First-principles data

Task: estimate the r2SCAN+rVV10 result for wallisite As₂CuPbS₅Tl.
Answer: density 5.68 g/cm³, energy above competing phases 11 meV/atom and cohesive energy 3.48 eV/atom
Experimentally, it has a density of 5.71 g/cm³ (wallisite, calculated from X-ray cell).

Task: estimate the r²SCAN result for Hf₁₅O₃₂Ta (No. 1) (remark: the magnetic order is undecided).
Answer: net moment 0.02 μB per atom

Q: What does PBEsol give for a (110)-oriented surface of Co₂SiZn (No. 225) (no spin)?
A: The work function is 5.05 eV.

Q: What does r²SCAN give for BiHRh₃ (No. 221)?
A: The calculated band gap is 0.00 eV.

Q: What does RPBE give for a (100)-oriented surface of Mn₃NZn antiperovskite?
A: The adsorption energy of N by RPBE is -0.51 eV.

Task: estimate the r²SCAN result for Pd₅SiTl (No. 123).
Answer: density 11.34 g/cm³, energy above competing phases -5 meV/atom, cohesive energy 4.36 eV/atom and states at Fermi level 0.34 per eV per atom

Task: estimate the the study of adsorption in HSE06 (starting from r2SCAN+rVV10's structures) result for the (01-12) surface of MnCN2 (R-3m).
Answer: adsorption energy of CO by HSE06 -0.13 eV

Q: What does r²SCAN give for ReSc₃Si₃ (No. 14)?
A: The mean energy of a set of vacancies is 2.24 eV.